Task: estimate the r2SCAN+U result for La12Cu6O25 [C2].
Answer: volume 13 Å³ per atom

Q: What does r2SCAN+U+rVV10 give for Cu(CO)(N2)(BF4) [Cm]?
A: The volume is 16 Å³ per atom.

Task: estimate the DFT-r2SCAN result for Cu2InGaS4 [I-42m].
Answer: volume 20 Å³ per atom

Q: What does DFT-r2SCAN give for Be2SiCN4 [I-42m]?
A: The volume is 7 Å³ per atom.

Q: What does r2SCAN+rVV10 give for CuAsTe2 [Cc]?
A: The volume is 28 Å³ per atom.

Task: estimate the DFT-r2SCAN result for Ga₅Mo [I4/mcm, No. 140].
Answer: volume 18 Å³ per atom

Task: estimate the r2SCAN+rVV10 result for BeP₂SnTe₂Zn₂ [P4̄m2, No. 115].
Answer: volume 24 Å³ per atom

Q: What does DFT-r2SCAN give for FeTcV₂ [Fm3̄m, No. 225]?
A: The volume is 13 Å³ per atom.

Q: What does optB86b-vdW give for PoSe3 [P2/m]?
A: The volume is 27 Å³ per atom.

Task: estimate the DFT-HSE06 result for GeHf₃O₁₆Zr₄ [P4̄, No. 81].
Answer: volume 11 Å³ per atom

Q: What does DFT-r2SCAN give for AlGeLaO₅ [Pbam, No. 55]?
A: The volume is 12 Å³ per atom.

Q: What does DFT-r2SCAN give for MoReSi₂ [P4mm, No. 99]?
A: The volume is 14 Å³ per atom.